DFT results

Calculations on H2 adsorbed on amorphous HfO2 with 6.7 OH per nm², carrying the product of O-H* + RuCp2 → O-Ru(C5H5)* + CpH (1.19 nm² cell, gas at 10 Pa) with transition-state theory on rev-vdW-DF2//r2SCAN+rVV10 (remark: not checked against measurements; one patch of a glass that a learned potential made; the reference surface relaxed to a lower form) yield a log10(θ) at adsorption-desorption equilibrium for the intact molecule, 250 °C, reactions ignored of -9.0.
Calculations on dicarbonyl(methylcyclopentadienyl)(nitrosyl)molybdenum adsorbed on a full inhibitor layer of butanethiol (bound by BuSH → C4H9S* + ½ H2; 6.1 per nm²), less one molecule per cell, on bare W(110) surface (in-plane cell area 1.48 nm², pressure of the gas 10 Pa) with transition-state theory on optB88-vdW//r2SCAN+rVV10 (remark: not checked against measurements; it binds more strongly between the inhibitors; the reference layer relaxed to a lower form; with estimated vibrations) yield a log10(θ) at adsorption-desorption equilibrium for the intact molecule, 250 °C, reactions ignored of -6.7.